formula  case  functional  remark  activation barrier from the separately adsorbed reactants [eV]
Langmuir–Hinshelwood step Ir(CH2CHCH2)(CO)3* + O* → Ir(CH2CCH2)(CO)3* + OH* on the (111) surface of Ir precovered with 7.4 O per nm²  simulation cell of 1.61 nm² in the surface plane  r²SCAN+rVV10//rev-vdW-DF2  the same calculation in rev-vdW-DF2 missed its lab check on clean surfaces' barriers; a ligand is bound by another atom than usual; an adsorbed state may be short-lived; the barrier may be far too high, as the path may not begin at the reactant's lowest pose  1.66